Crystal & Symmetry & System & Method & Remark & Result \\
\hline
wurtzite-type GaN with yttrium substituted on 33.3% of the cation sites & - & (0001) film, in-plane biaxial strain +2%, a single quasi-random Ga$_{32}$Y$_{16}$N$_{48}$ configuration & DFT-PBEsol & the same calculation in HSE06 missed its lab check & theoretical bandgap (counting any defect levels) 1.63 eV \\
fluorinated wz-ZnO(10$\bar{1}$0) (11.9 F/nm²) with adsorbed NF$_{3}$ & - & molecular adsorption, coverage 0.75 nm⁻² & r2SCAN+rVV10 & the surface is metastable, as it has a lower form; at best metastable, as a reacted form is lower in r2SCAN+rVV10 & energy cost of deforming the surface to its adsorbed geometry 0.04 eV; distortion energy of the adsorbate, E$_{dist}$,ads 0.01 eV; interaction energy between the distorted adsorbate and distorted surface -0.41 eV; dispersion component of the adsorption energy from the nonlocal correlation functional -0.22 eV; ZPE change on adsorption 0.03 eV; highest harmonic vibrational frequency of the adsorbate 1060 cm-1 \\
gaseous IrH(SiHCl2)(acac)(CO)2 & - & acac: acetylacetonate & ωB97X-D3(BJ) & - & permanent electric dipole moment (μ) 5.78 D \\
InGaZnO$_{4}$ in the amorphous phase & - & Ga atom (bonded to 5 O and 1 H; to 5 O without the defect; 1.95 Å from the defect) at an O vacancy holding one H (charge -1; as H on metal; the missing O was bonded to 2 Ga and 2 Zn; nearest metals Zn at 2.0 Å, Ga at 2.0 Å, Zn at 2.0 Å, Ga at 2.4 Å and Zn at 3.3 Å) & DFT (r2SCAN) & such values missed their lab check; a learned potential made the glass; metals trap two of the electrons, and in HSE06 such forms are almost never as stable as charge +1 & ⁷¹Ga quadrupole coupling C_Q (eQV_zz/h) -18.5 MHz; quadrupole asymmetry parameter η 0.69 \\
gas-phase reaction BH2(NiPr2) → BH + HNiPr2 & - & - & ωB97M(2)//PBE0-D3(BJ) & not checked against measurements & enthalpy change of the reaction at 298 K 506.5 kJ/mol \\
reaction Mo(CH2CHCH2)Cp(CO)* → Mo(CH2CHCH2)(CO)* + (Cp)* on Mo(321) & - & - & RPBE//rev-vdW-DF2 & the saddle is mainly another motion than the bond's breaking & E$_{a}$ from the adsorbed reactant 0.16 eV \\
the gas-phase dissociative ionization e⁻ + TeCl4 → TeCl3 + Cl⁺ + 2 e⁻ & - & - & CCSD(T)//ωB97X-D3(BJ) & not checked against measurements & thermodynamic threshold (T = 0 K) 15.41 eV \\
Co at the symmetric (11$\bar{2}$2)[1$\bar{1}$00] tilt GB in Ru (hcp) & - & taking the place of ruthenium atoms, 1.06 solute atoms per square nanometre & LDA + Landauer transport & the same calculation in r2SCAN missed its lab check on pure metals' clean boundaries; what a magnetic solute adds depends strongly on the functional; the functionals differ on the solute's moment; may not be converged; its magnetic state is unsure & excess specific resistance relative to the clean boundary 0.015 fΩ m²; resistance–area product (RA) 0.405 fΩ m²; mean electron reflectivity 40.5 %; areal Landauer conductance 0.9990 ×10¹⁵ S/m² \\
RhAl & Pm-3m & N migration by the interstitial mechanism, under 1 bar of N2, as if the solution stayed dilute and no compound formed & RPBE + harmonic transition-state theory on rescaled r2SCAN geometries and vibrations & not checked against measurements & log₁₀[Φ/(atoms m⁻¹ s⁻¹)] at 100 °C -25.1; log₁₀[Φ/(atoms m⁻¹ s⁻¹)] at 400 °C -5.9; log₁₀[Φ/(atoms m⁻¹ s⁻¹)] at 800 °C 3.1 \\
Nb/N co-substituted polar orthorhombic ZrO$_{2}$, Nb at 6.25% of the cation sublattice and N at 3.12% of the anion sublattice & - & 0 GPa, Zr$_{30}$Nb$_{2}$O$_{62}$N$_{2}$ quasirandom supercell, single configuration & DFT-PBEsol & - & ε$_{r}$^S (static, mean) 27.6; static dielectric constant along the long a axis at fixed strain 23.0; clamped static relative permittivity along b 30.2; static dielectric constant parallel to the polarization axis c at constant strain 29.7 \\
CHNH$_{2}$ on the N/Ti-terminated (100) surface of TiN & - & - & RPBE//rev-vdW-DF2 & the same calculation in rev-vdW-DF2 missed its lab check & ΔE$_{f}$ (vs. CH$_{4}$(g), NH$_{3}$(g), H$_{2}$(g)) 2.72 eV \\
alpha-aluminium oxide & R$\bar{3}$c, no. 167 & interstitial nickel atom (Ni$_\text{i}$), atoms exchanged with reservoirs of the pure elements & r2SCAN with HSE06 band edges & a lower state may be missing; not checked against measurements & defect formation energy with E$_{F}$ halfway between the VBM and CBM 5.25 eV; lowest-formation-energy charge state at midgap 2 e \\
N_Sc in Al$_{3}$Sc(111) (Al/Sc-terminated, site depth 4.9 Å) & - & nitrogen relaxes away from the ideal site & r2SCAN+rVV10 on rescaled rev-vdW-DF2 geometries & the same calculation in rev-vdW-DF2 missed its lab check on pure metals & ΔE for host + NH$_{3}$(g) → host with N in place of one Sc + 3/2 H$_{2}$(g) + Sc(s) 2.55 eV \\
TiBr$_{4}$ adsorbed on C54-TiSi$_{2}$(111) with Si termination & - & - & rev-vdW-DF2 & this method missed its lab check on binding energies; some starts fell apart, so it may be short-lived & harmonic free energy of adsorption at 10 Pa and 200 °C 0.32 eV; harmonic free energy of adsorption at 10 Pa and 300 °C 0.58 eV; harmonic free energy of adsorption at 10 Pa and 400 °C 0.84 eV \\
one Ru atom on defect-free freestanding single-layer InSe & - & - & r2SCAN+rVV10 & this method missed its lab check; may not be converged & energy at the penetration transition state, referenced to the free atom -1.54 eV; saddle-point energy for Ru permeation through the sheet, relative to bulk Ru 5.13 eV \\
m-hafnium dioxide & - & nitrogen–silicon defect pair (N$_\text{O}$–Si$_\text{Hf}$), charge +2, spin 1/2, on the O site with 3 Hf at a mean 2.08 Å, about C1 symmetry, nucleus: O with 3 Hf at 2.04 to 2.13 Å, 2.66 Å from the atom with the most spin & hybrid DFT (HSE06) & - & ¹⁷O HFC principal value A$_{ii}$ (lowest in magnitude) -0.73 MHz; principal component of A(¹⁷O) with the second-largest magnitude -1.09 MHz; principal component of A(¹⁷O) with the largest absolute value -6.89 MHz; core contribution to the ¹⁷O Fermi contact term 1.39 MHz \\
gold (Au) & Fm$\bar{3}$m, no. 225 & interstitial C at the intrinsic stacking fault on (111), relative to the most stable bulk site & RPBE on rescaled r2SCAN geometries (VASP) & not checked against measurements & site energy ΔE for 6-fold Au coordination, 0.0 Å from the central plane of the planar defect -0.161 eV \\
alpha-quartz silicon dioxide & P3$_{2}$21, no. 154 & silicon vacancy (V$_\text{Si}$), charge -3, spin 1/2, about C1 symmetry, nucleus: Si with 4 O at 1.61 to 1.64 Å, 1.61 Å from the atom with the most spin & DD-PBE0 on HSE06 geometries & HSE06, which gave the structure, may spread the hole too far; the isotropic part lacks core polarization & isotropic part of the ²⁹Si hyperfine tensor 44.1 MHz; anisotropic ²⁹Si hyperfine constant b (A∥ = a + 2b) -1.83 MHz \\
Mg in place of one Nb atom 4.6 Å below the Nb(110) surface & - & - & rev-vdW-DF2 & this method missed its lab check on pure metals & ΔE$_{sub}$ (Mg from Mg(s), Nb to Nb(s)) 0.83 eV \\
an adlayer of Cp on Ir(211) & - & 1.82 nm² cell & r2SCAN+rVV10//rev-vdW-DF2 & not checked against measurements & mean reaction energy per adsorbate for forming the adlayer from CH$_{4}$(g) and H$_{2}$(g), at 3.8 nm⁻² 4.80 eV \\
non-crystalline In-Zn oxide of metal composition In:Zn = 1:5 & - & Zn atom (with a share of the trapped electrons; neighbours O at 1.98, 1.99 and 2.00 Å; nearest metal In at 2.60 Å; 2.25 Å from the defect) at interstitial H (charge -1; as a hydroxyl; nearest metals Zn at 2.3 Å, Zn at 2.3 Å, Zn at 2.6 Å, Zn at 2.7 Å and Zn at 2.9 Å) & DFT (r2SCAN) & not checked against measurements; a learned potential made the glass; it may ionize in a larger cell; metals trap two of the electrons, and in HSE06 such forms are almost never as stable as charge +1; without the cell's charged background, about 0.2 eV higher per unit of positive charge; with the core hole its sign may differ & Zn 1s XPS binding energy shift (initial-state approximation) referenced to the mean of all Zn sites in the defect-free film 0.48 eV; initial-state chemical shift of the Zn 1s XPS binding energy from the same atom's defect-free value 0.73 eV \\
non-crystalline Ga-Zn oxide of metal composition Ga:Zn = 1:2 & - & Ga atom (bonded to 4 O at 1.81 to 1.89 Å) (the lower in coupling of 2 such), defect-free quenched configuration #1 & LAK on r2SCAN geometries & such values missed their lab check; a learned potential made the glass; the sign means little, as η is near 1 & ⁷¹Ga quadrupole coupling C_Q (eQV_zz/h) 9.8 MHz \\
gallium(III) nitride (GaN) & P6$_{3}$mc, no. 186 & Na on Ga's site at the threading mixed (a+c) dislocation, 1/3⟨11-23⟩ dislocation on (1$\bar{1}$00), line parallel to [0001], energetically preferred core among those found, defect–defect distance along the line 10.4 Å & HSE06 on r2SCAN geometries & the same calculation in r2SCAN missed its lab check in Si; may not be converged with the cell's size & dislocation binding energy with the Fermi level at the middle of the band gap, positive if attractive, defect charge -2 in the bulk and 0 at the dislocation core 3.14 eV; E$_{b}$ to the dislocation (q = +1, E$_{b}$ > 0 attractive) 5.18 eV; E$_{b}$ to the dislocation (q = 0, E$_{b}$ > 0 attractive) 4.31 eV; E$_{b}$ to the dislocation (q = -1, E$_{b}$ > 0 attractive) 3.36 eV; E$_{b}$ to the dislocation (q = -2, E$_{b}$ > 0 attractive) 2.49 eV \\
second intermediate in the aqueous cleavage of the Ge-Ge bond of Ge(GeH3)(OH)2-GeH3 (a cluster model of germanium) by HF with H3O⁺ & - & 3 further explicit waters, etchant at 1 mol/L, its parts already together, associative path; at this point: with the bond broken and a new group on the center & ωB97M-V/SMD//B3LYP-D4 & - & net atomic charge of the germanium centre from intrinsic atomic orbitals 1.39 e; q$_{IAO}$(leaving Ge) -0.34 e; new-bond Ge–F Wiberg index 0.59 \\